Calculated properties

amorphous In-Zn oxide (In:Zn = 1:5), In atom (bonded to 6 O; 3.94 Å from the defect) at an O vacancy holding one H (charge -1; as H on metal; the missing O was bonded to 1 In and 3 Zn; nearest metals Zn at 1.9 Å, Zn at 2.0 Å, Zn at 2.1 Å, In at 2.6 Å and Zn at 3.1 Å) | LAK on r2SCAN geometries (remark: such values missed their lab check, which had only other elements; a learned potential made the glass; metals trap two of the electrons, and in HSE06 such forms are almost never as stable as charge +1) | ¹¹⁵In NMR quadrupolar coupling parameter C_Q: 200 MHz
amorphous In-Ga-Zn oxide (In:Ga:Zn = 10:1:1), In atom (bonded to 6 O; to 5 O without the defect; 2.68 Å from the defect) at interstitial H (charge -1; as a hydroxyl; nearest metals In at 2.7 Å, In at 2.8 Å, In at 2.8 Å, In at 3.0 Å and In at 3.0 Å) | r²SCAN (remark: such values missed their lab check, which had only other elements; a learned potential made the glass; metals trap two of the electrons, and in HSE06 such forms are almost never as stable as charge +1; includes a lasting rearrangement of the glass) | ¹¹⁵In NMR quadrupolar coupling parameter C_Q: 231 MHz | quadrupolar asymmetry: 0.67